DFT results

cleavage of the In(NH$_3$)–H bond in gas-phase InH(NH$_3$) by ωB97M-V//ωB97X-D3(BJ) (remark: not checked against measurements) → bond strength (BDE, 0 K) 2.60 eV
As(SiH$_3$)$_3$ → As(SiH$_3$)$_2$ + SiH$_3$ (gas phase) by r2SCAN-D4//ωB97X-D3(BJ) (remark: not checked against measurements) → bond strength (BDE, 0 K) 2.71 eV
the gas-phase dissociation CuCl(OH2) → CuCl + H2O by PBE0-D3(BJ)//ωB97X-D3(BJ) (remark: not checked against measurements) → bond strength (BDE, 0 K) 1.16 eV
gas-phase dissociation Rh(CO)(PMe3) → Rh(CO) + PMe3 by r2SCAN-D4//ωB97X-D3(BJ) (remark: not checked against measurements) → bond strength (BDE, 0 K) 1.92 eV
cleavage of the NiH–Br bond in gas-phase NiHBr by PBE0-D3(BJ)//ωB97X-D3(BJ) (remark: not checked against measurements) → bond strength (BDE, 0 K) 2.94 eV
FeI$_2$(CO)$_4$ → FeI$_2$(CO)$_3$ + CO (gas phase) by PBE0-D3(BJ)//ωB97X-D3(BJ) (remark: not checked against measurements; a ground state's spin is unsure) → bond strength (BDE, 0 K) 1.14 eV
Sb(OH)$_3$ → Sb(OH)$_2$ + OH (gas phase) by CCSD(T)//ωB97X-D3(BJ) (remark: not checked against measurements) → bond strength (BDE, 0 K) 3.92 eV
cleavage of the AlH$_2$–Cl bond in gas-phase AlH$_2$Cl by B2GP-PLYP-D3(BJ)//ωB97X-D3(BJ) (remark: not checked against measurements) → bond strength (BDE, 0 K) 5.09 eV